* amorphous Al2O3 with 7.2 OH per nm², reaction C4H12NOSi* + H* → C4H13NOSi at a full inhibitor layer of bis(dimethylamino)dimethylsilane (bound by SiMe2(NMe2)2 + H* → SiC4H12N* + C2H7N; 1.8 per nm²), 1.11 nm² cell: transition-state theory on r²SCAN+rVV10 (remark: this method missed its lab check on layers' densities and losses; one patch of a glass that a learned potential made; the slab has a lower form) log10 of net reaction events per site per second at 150 °C, disregarding competing reactions -0.3, log10 of net reaction events per site per second at 250 °C, disregarding competing reactions 3.5, log10 of net reaction events per site per second at 350 °C, disregarding competing reactions 6.0, log10 of net reaction events per site per second at 450 °C, disregarding competing reactions 7.8
* hydroxylated m-ZrO₂(1̄11) slab carrying 4.5 bridging OH per nm², reaction O-H* + MoCl5 → O-MoCl4* + HCl at a full inhibitor layer of butanethiol (bound by BuSH + OH* → C4H9S* + H2O; 3.0 per nm²), lateral cell area 1.33 nm², under 10 Pa of gas: transition-state theory on r²SCAN+rVV10 (remark: not checked against measurements; from a constrained structure, not a true saddle; with estimated vibrations) log10 of net reaction events per site per second at 250 °C, disregarding competing reactions -4.0, log10 of net reaction events per site per second at 400 °C, disregarding competing reactions -0.1, log10 of net reaction events per site per second at 550 °C, disregarding competing reactions 2.1
* bare Mo(110) surface, reaction MoCl5 → MoCl4* + Cl* at a full inhibitor layer of butylphosphonic acid (bound by BuPO3H2 → PC4H10O3* + ½ H2; 5.9 per nm²), lateral cell area 1.54 nm², under 10 Pa of gas: transition-state theory on r²SCAN+rVV10 (remark: not checked against measurements; each molecule is taken to wait as the bound ion; from a constrained structure, not a true saddle; the adsorbed precursor is ionized, so this holds only at about one per cell; the final products' energy is unknown; with estimated vibrations) log10 of net reaction events per site per second at 250 °C, disregarding competing reactions -60.5, log10 of net reaction events per site per second at 400 °C, disregarding competing reactions -45.9, log10 of net reaction events per site per second at 550 °C, disregarding competing reactions -37.7
* non-crystalline Si₃N₄ with areal densities of 4.3 F and 4.3 NH per square nanometre, reaction Ru(tmm)(CO)3 → Ru(tmm)(CO)2* + CO (Ru(tmm)(CO)3 = tricarbonyl(trimethylenemethane)ruthenium), lateral cell area 1.16 nm², under 10 Pa of gas: transition-state theory on ωB97M-V//r²SCAN+rVV10 (remark: r2SCAN+rVV10 missed its lab check on sticking probabilities; its edge-sharing tetrahedra may be unusually reactive; one patch of a glass that a learned potential made; the slab has a lower form; with estimated vibrations) log10 of net reaction events per site per second at 150 °C, disregarding competing reactions -17.0, log10 of net reaction events per site per second at 250 °C, disregarding competing reactions -13.7, log10 of net reaction events per site per second at 350 °C, disregarding competing reactions -11.5, log10 of net reaction events per site per second at 450 °C, disregarding competing reactions -9.8
* bare TiN(100) surface, reaction [C6H5N]H* + MoCp2H2 → [C6H5N]MoH(C5H5)2* + H2 (MoCp2H2 = bis(cyclopentadienyl)dihydridomolybdenum) at a full inhibitor layer of aniline (bound by aniline → C6H6N* + ½ H2; 4.5 per nm²), less one molecule per cell,, lateral cell area 1.78 nm², under 10 Pa of gas: transition-state theory on optB88-vdW//r²SCAN+rVV10 (remark: not checked against measurements; a higher saddle may lie on the way; a spectator ligand has slipped on or left its metal; an unconfirmed saddle; other bonds change too; with estimated vibrations) log10 of net reaction events per site per second at 150 °C, disregarding competing reactions -35.0, log10 of net reaction events per site per second at 250 °C, disregarding competing reactions -28.5, log10 of net reaction events per site per second at 350 °C, disregarding competing reactions -24.0
* OH-terminated amorphous SiO₂ (4.1 OH nm⁻²), reaction [C4H10O3P]* + Ru(tmm)(CO)3 → [C4H10O3P]Ru(tmm)(CO)2* + CO (Ru(tmm)(CO)3 = tricarbonyl(trimethylenemethane)ruthenium) at a full inhibitor layer of butylphosphonic acid (bound by BuPO3H2 + OH* → PC4H10O3* + H2O; 3.4 per nm²), less one molecule per cell,, lateral cell area 1.45 nm², under 10 Pa of gas: transition-state theory on rev-vdW-DF2//r²SCAN+rVV10 (remark: not checked against measurements; an unconfirmed saddle; one patch of a glass that a learned potential made; the slab has a lower form; with estimated vibrations) log10 of net reaction events per site per second at 150 °C, disregarding competing reactions -15.0, log10 of net reaction events per site per second at 250 °C, disregarding competing reactions -12.5, log10 of net reaction events per site per second at 350 °C, disregarding competing reactions -10.7
* Si(100)-(2×1), with one H on each dimer atom, reaction AcOH → C2H4O2* (in which the surface's Si-Si bond parts; AcOH = acetic acid), 1.18 nm² cell, gas at 10 Pa: transition-state theory on HSE06-D3(BJ)//r²SCAN+rVV10 (remark: r2SCAN+rVV10 missed its lab check on sticking probabilities; with estimated vibrations) log10 of net reaction events per site per second at 150 °C, disregarding competing reactions -14.8, log10 of net reaction events per site per second at 250 °C, disregarding competing reactions -11.9, log10 of net reaction events per site per second at 350 °C, disregarding competing reactions -10.0, log10 of net reaction events per site per second at 450 °C, disregarding competing reactions -9.1
* bare Cu(111) surface, reaction HfCp(NMe2)3 → C11H22HfN3* + H* (by C-H scission; HfCp(NMe2)3 = (cyclopentadienyl)tris(dimethylamido)hafnium) at a full inhibitor layer of HCOOH (bound by HCOOH → CHO2* + ½ H2; 6.7 per nm²), less one molecule per cell,, lateral cell area 1.48 nm², under 10 Pa of gas: transition-state theory on optB88-vdW//r²SCAN+rVV10 (remark: not checked against measurements; assumes that the H is carried off; with estimated vibrations) log10 of net reaction events per site per second at 150 °C, disregarding competing reactions 4.1, log10 of net reaction events per site per second at 250 °C, disregarding competing reactions 4.1, log10 of net reaction events per site per second at 350 °C, disregarding competing reactions 3.9
* bare W(110), reaction Hf(NEtMe)4 → C12H31HfN4* + H* (by C-H scission; Hf(NEtMe)4 = tetrakis(ethylmethylamido)hafnium) at a full inhibitor layer of pyridine (bound by pyridine → C5H4N* + ½ H2; 4.7 per nm²), 1.48 nm² cell, gas at 10 Pa: transition-state theory on rev-vdW-DF2//r²SCAN+rVV10 (remark: not checked against measurements; an unconfirmed saddle; assumes that the H is carried off; the inhibitors move aside, over an unknown barrier; with estimated vibrations) log10 of net reaction events per site per second at 150 °C, disregarding competing reactions -24.6, log10 of net reaction events per site per second at 250 °C, disregarding competing reactions -21.3, log10 of net reaction events per site per second at 350 °C, disregarding competing reactions -19.0
* Cu₂O(100) with a bridging OH density of 5.6 nm⁻², as a model of the native oxide on Cu, reaction O-H* + HfCl4 → O-HfCl3* + HCl at a full inhibitor layer of acetylacetone (enol) (bound by Hacac + OH* → C5H7O2* + H2O; 2.8 per nm²), lateral cell area 1.43 nm², under 10 Pa of gas: transition-state theory on optB88-vdW//r²SCAN+rVV10 (remark: not checked against measurements; with estimated vibrations) log10 of net reaction events per site per second at 150 °C, disregarding competing reactions -8.1, log10 of net reaction events per site per second at 250 °C, disregarding competing reactions -6.7, log10 of net reaction events per site per second at 350 °C, disregarding competing reactions -5.7
* bare Ru(0001) surface, reaction [C2H2N3]H* + Hf(NMe2)4 → [C2H2N3]Hf(NMe2)3* + HNMe2 (Hf(NMe2)4 = tetrakis(dimethylamido)hafnium) at a full inhibitor layer of 1,2,4-triazole (bound by triazole → C2H3N3*; 3.8 per nm²), less one molecule per cell,, lateral cell area 1.57 nm², under 10 Pa of gas: transition-state theory on rev-vdW-DF2//r²SCAN+rVV10 (remark: not checked against measurements; from a constrained structure, not a true saddle; the separated products may be too high; the top may be a constrained point on the way into the layer; with estimated vibrations) log10 of net reaction events per site per second at 150 °C, disregarding competing reactions 1.7, log10 of net reaction events per site per second at 250 °C, disregarding competing reactions 0.2, log10 of net reaction events per site per second at 350 °C, disregarding competing reactions -0.8
* OH-terminated amorphous HfO₂ (6.7 OH nm⁻²), reaction SiMe(NMe2)3 → SiMe(NMe2)2* + NMe2* (SiMe(NMe2)3 = tris(dimethylamino)(methyl)silane), lateral cell area 1.19 nm², under 10 Pa of gas: transition-state theory on HSE06-D3(BJ)//r²SCAN+rVV10 (remark: r2SCAN+rVV10 missed its lab check on sticking probabilities; one patch of a glass that a learned potential made; other bonds change too; the product can fall back, so it assumes a further step that takes 1 s; with estimated vibrations) log10 of net reaction events per site per second at 150 °C, disregarding competing reactions -8.7, log10 of net reaction events per site per second at 250 °C, disregarding competing reactions -8.0, log10 of net reaction events per site per second at 350 °C, disregarding competing reactions -9.1, log10 of net reaction events per site per second at 450 °C, disregarding competing reactions -10.3
* bare Co(0001) surface, reaction MoCl5 → MoCl4* + Cl* at a full inhibitor layer of acetylacetone (enol) (bound by Hacac → C5H7O2* + ½ H2; 2.7 per nm²), lateral cell area 1.47 nm², under 10 Pa of gas: transition-state theory on optB88-vdW//r²SCAN+rVV10 (remark: not checked against measurements; a product has no bond to the surface, and might desorb; each molecule is taken to wait as the bound ion; from a constrained structure, not a true saddle; the adsorbed precursor is ionized, so this holds only at about one per cell; the product can fall back, so it assumes a further step that takes 1 s; the top may be a constrained point on the way into the layer; with estimated vibrations) log10 of net reaction events per site per second at 250 °C, disregarding competing reactions -4.8, log10 of net reaction events per site per second at 400 °C, disregarding competing reactions -5.1, log10 of net reaction events per site per second at 550 °C, disregarding competing reactions -6.7
* bare C54 TiSi₂(001) surface, reaction MoO2Cl2 → MoO2Cl* + Cl*, lateral cell area 1.57 nm², under 10 Pa of gas: transition-state theory on optB88-vdW//r²SCAN+rVV10 (remark: r2SCAN+rVV10 missed its lab check on sticking probabilities; no saddle was found; other bonds change too; the product can fall back, so it assumes a further step that takes 1 s; the slab has a lower form) log10 of net reaction events per site per second at 150 °C, disregarding competing reactions 0.5, log10 of net reaction events per site per second at 250 °C, disregarding competing reactions 0.6, log10 of net reaction events per site per second at 350 °C, disregarding competing reactions 0.6, log10 of net reaction events per site per second at 450 °C, disregarding competing reactions 0.6
* bare Pt(111) surface, reaction Mo(PhEt)2 → Mo(PhEt)* + PhEt* (Mo(PhEt)2 = bis(ethylbenzene)molybdenum), lateral cell area 1.07 nm², under 10 Pa of gas: transition-state theory on optB88-vdW//r²SCAN+rVV10 (remark: r2SCAN+rVV10 missed its lab check on sticking probabilities; a by-product's leaving isn't counted; a structure isn't fully relaxed; crowded by its periodic images; from a constrained structure, not a true saddle; its electronic state is in doubt; the adsorbed molecule has a nearly broken bond; with estimated vibrations) log10 of net reaction events per site per second at 150 °C, disregarding competing reactions 4.2, log10 of net reaction events per site per second at 250 °C, disregarding competing reactions 4.1, log10 of net reaction events per site per second at 350 °C, disregarding competing reactions 4.1, log10 of net reaction events per site per second at 450 °C, disregarding competing reactions 4.0